Calculations on PdWP₂ in #194 with HSE06 (remark: doubtful) yield a mean density of states in a window of roughly ±0.2 eV centred on EF of 0.193 states/eV per atom.